Formula; Symmetry; System; Theory; N(E) within ~0.2 eV of EF [states/eV per atom]
Cr4PtPdNi2; Cmmm; at 10 GPa; HSE; 0.576